First-principles data

HfTi₂S₆ [C2/m, No. 12], on the lattice of HfZr2S6 by r²SCAN+D3(BJ) -> calculated Eg (direct) 0.681 eV
Li₂O (lithium oxide) [Pnma, No. 62] by GLLB-SC -> hole effective mass mh* harmonically averaged over directions 1.612 mₑ
TiV₃Cr₈ [P4̄m2, No. 115] by PET-OMat-S (machine-learned potential) -> volume per atom 12.8 Å³/atom
CsRbHgTe [P4/nmm] by PET-OMAD-S (machine-learned potential) -> energy relative to the F4̄3m ordering -9.269 meV atom⁻¹
ScGaO3 [R-3c] by SevenNet-l3i5 (machine-learned potential) (remark: without LO-TO splitting) -> highest optical phonon frequency at Γ 672 cm^-1
In2BAl2P5 [I-4m2] by optB86b-vdW (remark: doubtful: it includes the strain energy of another functional's geometry) -> formation energy -0.23 eV per atom
LuCo₂In [Pmma, No. 51] by AM05 -> near-Fermi-level density of states (DOS, window half-width ≈ 0.2 eV) 1.349 states/eV per atom, spin polarisation near the Fermi level -60.82 %, maximum spin magnetic moment on a single atom 1.431 Bohr magnetons
CS₂ (carbon disulfide) [P4₂/mnm, No. 136], at 4 GPa by GW (G0W0 from r²SCAN) -> calculated bandgap energy 4.06 eV
CaLa₂IrO₆ [R3̄, No. 148] by MACE-MPA-0 (machine-learned potential) -> modulus of rigidity (Hill average) 38.73 GPa, E_VRH 103.4 GPa, C11 185.1 GPa, C12 88.38 GPa, C13 65.49 GPa, C33 146.5 GPa
Na₂FeSnS₄ [Fmm2, No. 42] by GGA-PBEsol -> net magnetization 0.00 μB/atom
Ti₄Ru₆Bi₂SbAs [Cm, No. 8], -2% biaxial strain in the (001) plane by GGA-PBEsol -> volume per atom 16.3 Å³/atom
MgLaNi2Sn2 [P-3m1] by GGA-PBEsol -> formation energy -0.52 eV per atom
RbKCdO₂ [I4mm, No. 107], -1.5% biaxial strain in the (001) plane by revTPSS -> calculated bandgap energy 1.75 eV
La₇YO₁₂ [Pm, No. 6], +1.6% biaxial strain in the (001) plane by PET-OMat-S (machine-learned potential) -> volume per atom 16.1 Å³/atom
Ni3In2Se2 [R-3m] by TPSS -> volume per atom 17.0 Å³/atom
MoNi4 [I4/m], -0.75% uniaxial strain along [110] by r²SCAN -> c-axis lattice parameter 3.536 angstrom, ρ_calc 9.703 g/cc, ⟨dNN⟩ 2.503 angstrom, shortest Mo–neighbor distance in the first coordination shell 2.514 angstrom, longest Mo bond length in the first coordination shell 2.537 angstrom, mean transverse strain ε_trans 0.267 %; vs experiment: unstrained MoNi4 (ordered tetragonal, I4/m): a = 5.731, c = 3.571 Å
AlAuB4 [P6/mmm] by MACE-MPA-0 (machine-learned potential) -> volume per atom 9.3 Å³/atom
HfSn₂S₄Se₂ [P3̄m1, No. 164] by rev-vdW-DF2 -> formation energy -0.84 eV per atom
CdSnBe₂Te₄ [C2, No. 5] by GGA-PBEsol -> median photon energy hν for optical transitions 2.977 eV
Na₃CrH₆ [C2/m, No. 12], -1.5% biaxial strain in the (001) plane, other dimensions held by DFT-LDA -> net magnetization 0.30 μB/atom
InAlAs₂ [P3m1, No. 156], on the lattice of GaAlAs2 by r²SCAN0+SOC -> calculated Eg (direct) 2.341 eV
SnGe₅Se₅Te [P3m1, No. 156] by PET-MAD-S 1.6 (machine-learned potential) -> modulus of rigidity (Hill average) 20.39 GPa, E_VRH 49.78 GPa, C11 78.56 GPa, C12 20.35 GPa, C13 23.14 GPa, C33 24.52 GPa
C5Cl3MnO5Sn [P21/c], +2% biaxial strain in the (001) plane by rVV10 -> ΔE vs. the undeformed cell 0.969 meV atom⁻¹, mean biaxial stress (tension positive) 0.373 GPa
Sr₂CoZnO₂S₂ [P3m1, No. 156], on the lattice of Sr2CoZnO2Se2 by HSE -> calculated bandgap energy 3.04 eV